1. triclinic iron titanium oxide (Fe3TiO6) [No. 1]: r2SCAN+U rms displacement along one axis at 298 K (Fe) 0.070 Å, rms displacement along one axis at 298 K (Ti) 0.065 Å, rms displacement along one axis at 298 K (O) 0.073 Å
2. orthorhombic strontium aluminum arsenide (Sr3AlAs3) [No. 64]: r2SCAN+rVV10 rms displacement along one axis at 298 K (Sr) 0.106 Å, rms displacement along one axis at 298 K (Al) 0.094 Å, rms displacement along one axis at 298 K (As) 0.100 Å